## methyl-functionalized amorphous SiO2 (model of SiOCH) with 2.8 Si-CH3/nm² and 1.4 OH/nm², HfCl4 adsorbed on a full inhibitor layer of butylphosphonic acid (bound by BuPO3H2 + OH* → PC4H10O3* + H2O; 0.7 per nm²), in-plane cell area 1.45 nm²
transition-state theory on HSE06-D3(BJ)//r²SCAN+rVV10 results
remark: not checked against measurements; one patch of a glass that a learned potential made; the slab may have a lower form; with estimated vibrations
activation energy for molecular desorption from the Arrhenius equation at 250 °C: 1.76 eV
base-10 logarithm of the rate constant for desorption of the intact molecule in s⁻¹ at 150 °C: -3.5
base-10 logarithm of the rate constant for desorption of the intact molecule in s⁻¹ at 250 °C: 0.5
base-10 logarithm of the rate constant for desorption of the intact molecule in s⁻¹ at 350 °C: 3.2